We ran GLLB-SC on Ge4SSe3 (Pm) (+2% biaxial strain in the (001) plane, other dimensions held) and found that its hole effective mass mh* harmonically averaged over directions is 0.605 m_0.
When orthorhombic NaIO2Br2 (Cmcm) is calculated with LDA, the hole effective mass mh* harmonically averaged over directions is 1.831 m_0.
When 8H-zinc sulfide (biaxially strained by -0.8% in the (0001) plane) is calculated with PBE, the hole effective mass mh* harmonically averaged over directions is 0.420 m_0, the strain energy is 1.448 meV/atom and the average in-plane stress (tensile positive) is -1.231 GPa. As measured, unstrained ZnS (phase not stated) has a hole mass of 0.59 m_e.
When InAlP2 (P3m1) is calculated with r2SCAN, the hole effective mass mh* harmonically averaged over directions is 0.312 m_0.
When MgSnTa2O8 (Amm2) (+0.5% biaxial strain in the (010) plane) is calculated with PBE, the hole effective mass mh* harmonically averaged over directions is 1.519 m_0, the strain energy is 0.267 meV/atom and the average in-plane stress (tensile positive) is 0.755 GPa.
When rhombohedral HZO (HfZrO4) (R-3m) is calculated with r2SCAN, the hole effective mass mh* harmonically averaged over directions is 0.706 m_0.
We ran LDA on orthorhombic germanium monoxide (GeO) (Cmc2_1) and found that its hole effective mass mh* harmonically averaged over directions is 1.140 m_0.
When cubic tungsten trioxide (WO3) (Im-3) (+1.8% [001]/[110] shear strain) is calculated with PBE (remark: doubtful), the hole effective mass mh* harmonically averaged over directions is 1.903 m_0.
We ran PBE on rhombohedral Sn4S7Se (R3m) (under uniaxial strain of +2% in the [0001] direction, other dimensions fixed) (remark: doubtful) and found that its hole effective mass mh* harmonically averaged over directions is 0.956 m_0.
We ran r2SCAN+D3(BJ) on hexagonal In2SeS (P-6m2) and found that its hole effective mass mh* harmonically averaged over directions is 0.244 m_0.
We ran PBEsol on monoclinic HfTi3O8 (Cm) and found that its hole effective mass mh* harmonically averaged over directions is 1.377 m_0.
When monoclinic GeSi3O8 (C2) is calculated with PBE+D3(BJ), the hole effective mass mh* harmonically averaged over directions is 2.485 m_0.
When tetragonal ZrSi5N8 (I-4) is calculated with GFN1-xTB (tight binding) (remark: doubtful), the hole effective mass mh* harmonically averaged over directions is 3.224 m_0.
We ran PBE on orthorhombic CSiO4 (Cmmm) (remark: doubtful) and found that its hole effective mass mh* harmonically averaged over directions is 2.496 m_0.
When CdMg2ZnS3Se (Cm) (-1.2% biaxial strain in the (001) plane) is calculated with r2SCAN, the hole effective mass mh* harmonically averaged over directions is 0.543 m_0, the strain energy is 1.318 meV/atom and the average in-plane stress (tensile positive) is -0.732 GPa.
We ran PBEsol on rhombohedral GeZrO4 (R-3m) and found that its hole effective mass mh* harmonically averaged over directions is 0.967 m_0, its isotropic shear modulus μ (Hill approximation) is 63.76 GPa, its modulus of elasticity (Hill average) is 174.4 GPa, its C11 is 329.5 GPa and its C12 is 178.3 GPa.